DFT results

| crystal | symmetry | system | experimental value | method | result |
|---|---|---|---|---|---|
| magnesium oxide | - | - | band gap = 7.8 eV (direct) | GW (G0W0@PBE) | calculated direct gap E_g,dir 7.158 eV |
| CuAu-ordered AlGaAs2 | P-4m2 | -1.5% biaxial strain in the (110) plane | - | GW (G0W0@LDA) | calculated VBM–CBM gap 1.35 eV |
| SrCaRu₂O₆ | #121 | under biaxial strain of +1% in the (001) plane | - | DFT-PBEsol | cell volume per atom 11.6 Å³/atom |
| CaLu₂Co₃Ga₈ | #71 | - | - | DFT-PBE | cell volume per atom 17.2 Å³/atom |